- SiH2F adsorbed on Pt(111): rev-vdW-DF2 shortest bond from adsorbate Si to surface Pt 2.31 Å, F-Si bond length within the adsorbate 1.62 Å, Si-H bond length within the adsorbate 1.49 Å